| compound | space group | system | functional | remark | result |
|---|---|---|---|---|---|
| an O dangling bond (backed by one Ge) near the interface of GeO2 on Ge(001) | - | 5.0 Å into the amorphous GeO2 from interface 2 | DFT-HSE06 | one site in one model; shallow levels aren't counted | stable charge across the gap of Ge -1 e |
| S substituting for Si at the coincidence interface of Si-terminated CoSi2(111) with N-terminated wurtzite AlN(000-1) | - | area per solute 1.10 nm², supercell with 9:13 surface cells, rotation angle 13.9°, in-plane strains in AlN of 0.7% and 0.7% | DFT-PBEsol | not checked against measurements; an idealized interface, with no sites tried inside the AlN | segregation energy from a substitutional site in bulk CoSi2 (negative if bound) (most stable site) -0.32 eV |
| Cu | Fm-3m, No. 225 | unsupported Ø 0.99 nm nanowire with [111] axial orientation, made, 42 atoms per unit cell | PBEsol on rescaled r2SCAN geometries | not checked against measurements | excess energy over the bulk crystal (0 K) 0.579 eV/atom; excess energy per nominal surface area (0 K) 2.03 J/m² |
| orthorhombic antipolar HfO$_{2}$ (space group No. 61, Pbca) containing aluminum on 6.25% of its cation sites and charge-balancing oxygen vacancies on 1.56% of its O sites | - | in-plane cell vectors of the polar phase's (111) plane scaled by +3% biaxial strain, own orientation of lowest energy, one special quasi-random Hf$_{30}$Al$_{2}$O$_{63}$ cell | DFT (LDA) | not checked against measurements | shortest edge of the pseudocubic cell 5.018 Å; middle edge of the pseudocubic cell 5.024 Å; longest edge of the pseudocubic cell 5.211 Å |
| YNiC$_{2}$ | Amm2, No. 38 | structure optimized with r2SCAN, axes chosen so that c > b > a | DFT-HSE06 | the lattice has imaginary phonons at 295 K in one or more functionals | mean Fermi velocity 6.00 ×10⁵ m/s |
| rhombohedral Bi2Te3 | R-3m | interstitial H | r2SCAN+rVV10 | - | Bader charge of the H atom (defect charge +1) -0.07 e; Bader charge of the H atom (defect charge -1) -0.30 e |
| clean Si0.25Ge0.75(001)-2×1 | - | reaction SiH3CH3(g) → SiH2CH3* + H* (dissociative adsorption) at the two atoms of one dimer (bare Si and bare Si), 2.51 nm² cell | transition-state theory on HSE06-D3(BJ)//r2SCAN+rVV10 | r2SCAN+rVV10 missed its lab check on barriers; one random arrangement of the alloy | log10 of the rate of crossing the barrier in s⁻¹ (from the gas at 1 Torr, per free site, 300 °C) 4.1; log10 of the rate of crossing the barrier in s⁻¹ (from the gas at 1 Torr, per free site, 400 °C) 3.8; log10 of the rate of crossing the barrier in s⁻¹ (from the gas at 1 Torr, per free site, 500 °C) 3.5; log10 of the rate constant of crossing the barrier in s⁻¹ (from the adsorbed state, 300 °C) 9.4; log10 of the rate constant of crossing the barrier in s⁻¹ (from the adsorbed state, 400 °C) 9.9; log10 of the rate constant of crossing the barrier in s⁻¹ (from the adsorbed state, 500 °C) 10.2 |
| the reaction SiH2F2* → SiHF2* + H* on Ir(211) | - | - | rev-vdW-DF2 | not checked against measurements | reaction energy (each species adsorbed separately) -1.86 eV |